DFT results

TaNb2Au (Cmmm), (112) surface by r2SCAN => WF 4.55 eV
(10-10) Ti6CO2 surface (P-31m, #162) by PBEsol => WF 3.20 eV
(0001) Nb2CAs MAX phase surface by r2SCAN => WF 5.43 eV
(001) Fe8Mn surface (I4/mmm, #139) by r2SCAN => WF 3.79 eV
Zr3GeN2 (P63/mmc), (10-10) surface by r2SCAN => WF 2.96 eV
(310) Hf3Ge2 surface (P4/mbm, #127) by PBEsol => WF 3.98 eV
Ta2Si (Fddd), (011) surface by r2SCAN => WF 3.99 eV
Ti2V2C3 (R-3m), (0001) surface by r²SCAN+rVV10 => WF 4.72 eV
BaAl3Si (I4mm), (110) surface by PBEsol => WF 3.50 eV
(101) GaPd2Mg2 surface (Immm, #71) by r2SCAN => WF 3.84 eV
(101) CoZrP surface (Pnma, #62), NSP calculation by r²SCAN+rVV10 => WF 3.43 eV
(103) Y3GeSe2 surface (Immm, #71) by r²SCAN+rVV10 => WF 3.02 eV